Calculated properties

Crystal	Symmetry	Case	Method	Remark	Result
YAl₂Ge₂	P-3m1	r2SCAN structure	PBEsol + Boltzmann transport with a constant mean free path	the same calculation in r2SCAN missed its lab check; so anisotropic that a polycrystal's value can lie far from the mean	295 K Hall concentration (unsigned, from the mean Hall coefficient) 1.17 ×10²² cm⁻³; carrier Hall mobility normalised to a mean free path of 1 nm at 295 K 2.98 cm² V⁻¹ s⁻¹
Nb₃Ru₅B₂	P4/mbm	r2SCAN structure	LAK + Boltzmann transport with a constant relaxation time	the same calculation in r2SCAN missed its lab check on Hall coefficients for a constant mean free path; so anisotropic that a polycrystal's value can lie far from the mean	initial slope dρ_H/dB of the ordinary Hall resistivity for B ∥ a at 295 K (negative if electron-like) -0.901 ×10⁻¹⁰ m³/C; ordinary weak-field Hall coefficient at 295 K with the field along the c axis (negative for electron-like carriers) 62.9 ×10⁻¹⁰ m³/C; orientation-averaged normal Hall coefficient at 295 K (low field, negative for n-type conduction) 20.4 ×10⁻¹⁰ m³/C
dissociation of adsorbed SiClCH₃ into adsorbed SiCH₃ and Cl on the Co/Si-terminated CoSi(100) surface	-	-	r²SCAN+rVV10//rev-vdW-DF2	the same calculation in rev-vdW-DF2 missed its lab check; the slab's lower magnetic state isn't used	reaction barrier measured from the adsorbed reactant 0.19 eV
CH₃C(O)OOH + SiH(OH)(GeH₃)₂ → CH₃COOH + Si(OH)₂(GeH₃)₂ (in water)	-	undissociated molecules at 1 mol/L in pure water, no explicit solvent	r²SCAN-D4/SMD//B3LYP-D4	checked against only a few measurements	ΔG at 25 °C -422.3 kJ/mol
a-Al₂O₃ surface, F surface density 7.2 nm⁻²	-	reaction Al* + 3 F* + 3 HI(g) → Al vacancy + AlI3(g) + 3 HF(g) at a top Al atom (originally bonded to 2 O and 2 F), 1.11 nm² cell	RPBE//r²SCAN+rVV10	r2SCAN+rVV10 missed its lab check on which materials etch; one patch of a glass that a learned potential made; the surface is metastable, as it has a lower form	overall ΔE per removed atom 2.58 eV
baddeleyite-type HfO₂	-	vacancy–silicon defect pair (VO–SiHf), in its lowest form at each charge	HSE06	not checked against measurements	ΔE^f (q = 0, hydrostatic, ΔV/V_0 = -1.5%) 40 meV; ΔE^f (q = 0, hydrostatic, ΔV/V_0 = +1.5%) -49 meV; ΔE_form (-2% biaxial strain, (001) plane, q = 0) -175 meV; ΔE_form (+2% biaxial strain, (001) plane, q = 0) -74 meV; formation energy change ΔE_form of the defect in charge state 0 (uniaxial stress ∥ [100], -1% strain) -15 meV; formation energy change ΔE_form of the defect in charge state 0 (uniaxial stress ∥ [100], +1% strain) 11 meV
gas-phase dissociation Si(CH2Ph)F3 → SiF3 + CH2Ph	-	-	r²SCAN-D4//ωB97X-D3(BJ)	not checked against measurements	bond dissociation energy (BDE) at 0 K 3.41 eV
the gas-phase dissociative electron attachment e⁻ + SnCl4(py) → SnCl4⁻ + pyridine	-	py: pyridine	r²SCAN-D4//ωB97X-D3(BJ)	not checked against measurements	thermochemical onset at 0 K -1.88 eV
clean Co(0001) surface	-	reaction Hf(NMe2)4 → Hf(NMe2)3* + NMe2* (Hf(NMe2)4 = tetrakis(dimethylamido)hafnium) at a full inhibitor layer of bis(dimethylamino)dimethylsilane (bound by SiMe2(NMe2)2 → SiC6H17N2* + ½ H2; 0.7 per nm²), 1.47 nm² cell, gas at 10 Pa	transition-state theory on optB88-vdW//r²SCAN+rVV10	not checked against measurements; an unconfirmed saddle; the inhibitors move aside, over an unknown barrier; the product can fall back, so it assumes a further step that takes 1 s; with estimated vibrations	base-10 logarithm of the per-site net rate in s⁻¹ at 150 °C, assuming no competing reactions 3.3; base-10 logarithm of the per-site net rate in s⁻¹ at 250 °C, assuming no competing reactions 1.8; base-10 logarithm of the per-site net rate in s⁻¹ at 350 °C, assuming no competing reactions -1.3
otherwise H-terminated Si(001)-(2×1) with nonrebonded SB steps	-	reaction SiHCl(g) → SiHCl* (addition to dangling bonds; the Si atom bridges the two sites) at two neighbouring atoms of a step's edge (bare Si and bare Si), 4.73 nm² cell	r²SCAN+rVV10	not checked against measurements	ΔE_rxn from the separated reactants to the product -3.62 eV
alpha-quartz SiO₂	-	interstitial silver atom (Agᵢ), net spin 1 μB at charge +2 and 0 μB at charge +1	r²SCAN	one charge would lose its carrier to a band; from an extrapolated curve; such barriers missed their lab check, and real ones can be far lower	non-radiative hole-capture barrier by Marcus theory, starting from charge state +1 0.46 eV
O-site N dopant in a-InGaZnO₄ (3 K/ps quench)	-	at an O site originally bonded to Zn at 1.99 Å, In at 2.03 Å, In at 2.05 Å, Fermi level at the conduction band minimum, against ½N2 and ½O2	DD-PBE0	a learned potential made the glass; not checked against measurements, and a related check on crystals missed; a single hole may be bound too weakly; one site in one model	ΔE_f (charge 0) 4.64 eV
Co at the (11-23)[1-100] symmetric tilt grain boundary in hcp Ru	-	1.21 solute atoms per nm²	r²SCAN	this method missed its lab check	segregation energy at the most stable site, relative to the most stable site in bulk Ru (negative = bound) -0.38 eV
the gas-phase reaction P(OEt)3 → PH(OEt)2 + MeCHO	-	-	ωB97M-V//PBE0-D3(BJ)	not checked against measurements	ΔH(298 K) of reaction 136.9 kJ/mol; reaction free energy at 298 K and 1 bar 83 kJ/mol; reaction free energy at 500 K and 1 bar 44 kJ/mol; reaction free energy at 700 K and 1 bar 6 kJ/mol
HfZrO₄	Pc	oxygen monovacancy (VO), polar orthorhombic phase, Hf and Zr in alternate (001) planes, charge -1, spin 1/2, on the O site with 2 Hf and 2 Zr at a mean 2.19 Å, about C1 symmetry, nucleus: O with 2 Hf at 2.11 to 2.23 Å and 2 Zr at 2.15 to 2.25 Å, 2.15 Å from the atom with the most spin	HSE06	-	smallest-magnitude principal value of the ¹⁷O hyperfine tensor -1.30 MHz; ¹⁷O A-tensor eigenvalue of intermediate magnitude -1.45 MHz; oxygen-17 hyperfine interaction tensor eigenvalue farthest from zero -8.41 MHz; core-polarisation term of the isotropic ¹⁷O HFCC 0.79 MHz
splitting of a free SbCl₄ molecule into neutral SbCl₃ and Cl fragments	-	-	r²SCAN-D4//ωB97X-D3(BJ)	not checked against measurements	bond dissociation energy (BDE) at 0 K 1.10 eV